[PET-MAD (a learned potential)] S hopping along Ge(for Si⁰)-Si²⁺-CH2(for O) at a Si(111)/SiO2 interface, model C (entry 45: Si-Si 2.42 Å, Si-O-Si 139°): energy change in the hop = 0.564 eV, migration barrier = 2.93 eV
[a tunnelling model on r2SCAN (VASP, unrelaxed)] in-film S-on-Si substitution with 4 Ti and 2 Si neighbours at the a-Ti₀.₅₀Si₀.₅₀-on-Si contact (site 2, wide sample 3): log10 of the contact resistivity in Ω cm² = -9.35